Calculated properties

Compound & Space group & System & Method & Remark & Result \\
\hline
thermally activated (plasma-free) ALD of WSi₂ on tetragonal WSi₂(112) with Si termination, half-cycles in the order WF₆, SiH₂Cl₂ & - & doses: 10 Pa for 2 s then 100 Pa for 10 s, with 5 s purges & a mean-field microkinetic model on rev-vdW-DF2 (worse than guessing on published processes) & this model missed its lab check; some by-products' volatility is assumed; saturation is unsure, as dense layers rebuild the surface; no growth of WSi2; that may be false, as this functional puts deposition too far uphill; not yet steady & net Si growth per cycle at 200 °C 0.00 atoms/nm²; net W growth per cycle at 200 °C 0.00 atoms/nm² \\
hafnium zirconate & Cmmm, no. 65 & Ta_Zr, with the pure elements as reservoirs & r2SCAN with HSE06 band edges & not checked against measurements & energy of defect formation with the Fermi level at the gap centre 1.14 eV; lowest-formation-energy charge state at midgap 1 e \\
bilayer of H-MoSTe (S-Mo-Te from the bottom) on MoSe2 in AbA AbA stacking & - & sites lettered from the bottom, anions in capitals, strained to a common lattice & HSE06-D3(BJ) on r2SCAN+rVV10 geometries & not checked against measurements & electrostatic potential jump from the vacuum below to the vacuum above 1552.2 mV \\
anatase TiO₂ with 2 Ti replaced by W and 1 Ti vacancy per 8 f.u. & - & lowest arrangement found, stress-free, space group P2, the ideal anatase cell's axes a ≤ b & DFT-LDA & not checked against measurements & lattice parameter a 3.790 angstrom; lattice parameter b 3.790 angstrom; c-axis length 9.273 angstrom; volume per f.u. 33.29 Å^3; greatest deviation of any interaxial angle from 90° 0.8 degrees \\
AlF on the Al/Ir-terminated (110) surface of IrAl & - & - & detailed balance with unit sticking on r2SCAN+rVV10//rev-vdW-DF2 & the same calculation in rev-vdW-DF2 missed its lab check on binding energies & base-10 logarithm of the desorption rate constant in s⁻¹ at 200 °C -23.6; base-10 logarithm of the desorption rate constant in s⁻¹ at 300 °C -16.7; base-10 logarithm of the desorption rate constant in s⁻¹ at 400 °C -11.9 \\
CF₂ on the fully Si–CH₃ terminated Si(111) surface & - & coverage 0.87 per nm², reacted: C2H3F2 (with CH3 from the surface, on Si) & r2SCAN+rVV10 & not checked against measurements; other products may be lower & reactive adsorption energy from the gas (negative if exothermic) -2.24 eV \\
gaseous SrBr2 & - & name: strontium dibromide & ωB97X-D3(BJ) & - & harmonic vibrational frequency of mode 1 of 3 (ascending order) 12 cm-1; harmonic vibrational frequency of mode 2 of 3 (ascending order) 177 cm-1; harmonic vibrational frequency of mode 3 of 3 (ascending order) 266 cm-1 \\
beta-trisilicon tetranitride & - & As_Si, in its lowest form at each charge & hybrid DFT (HSE06) & not checked against measurements & thermodynamic transition level ε(+1/-1) relative to the valence band maximum at a hydrostatic volumetric strain of -1.5% 3.163 eV; thermodynamic transition level ε(+1/-1) relative to the valence band maximum at a hydrostatic volumetric strain of +1.5% 3.099 eV; (+1/-1) charge transition level above the VBM at -2% biaxial strain in the (001) plane 3.265 eV; (+1/-1) charge transition level above the VBM at +2% biaxial strain in the (001) plane 2.948 eV; thermodynamic transition level (+1/-1) relative to the valence band maximum, uniaxial stress along [100] giving -1% strain, energetically preferred orientation 3.115 eV; thermodynamic transition level (+1/-1) relative to the valence band maximum, uniaxial stress along [100] giving +1% strain, energetically preferred orientation 3.075 eV \\
a-HfO₂ with a surface OH coverage of 6.7 per nm² & - & tris(dimethylamino)(methyl)silane adsorbed, 1.19 nm² cell & r2SCAN+rVV10 & not checked against measurements; one patch of a glass that a learned potential made & E_ads of the molecule (negative = bound) -1.25 eV \\
amorphous InGaZnO₄ & - & In atom (bonded to 5 O; to 6 O without the defect; 3.30 Å from the defect) at interstitial H (charge -1; as H on metal; nearest metals In at 1.8 Å, In at 2.0 Å, Ga at 2.7 Å, Zn at 2.7 Å and Zn at 3.0 Å) & LAK on r2SCAN geometries & such values missed their lab check, which had only other elements; a learned potential made the glass; usually not the lowest form at this charge; includes a lasting rearrangement of the glass & C_Q(¹¹⁵In) -217 MHz \\
free pair of neutral sodium and chromium atoms & - & lowest electronic state found, relative to the separate atoms & scalar-relativistic PBE0 & not checked against measurements & interaction energy at a separation of 0.45 Å 769.5 eV; interaction energy at a separation of 0.5 Å 556.3 eV; interaction energy at a separation of 0.6 Å 313.3 eV; interaction energy at a separation of 0.7 Å 194.3 eV; interaction energy at a separation of 0.8 Å 128.9 eV; interaction energy at a separation of 0.9 Å 86.73 eV \\
Ru₂Al₃ & I4/mmm, no. 139 & chlorine diffusing interstitially, at the highest saddle for diffusion in three dimensions, Cl next to 4 Al and 2 Ru & DFT (r2SCAN) & rough, from a coarse k-mesh & relaxation volume ΔV_rel 25.8 Å^3 \\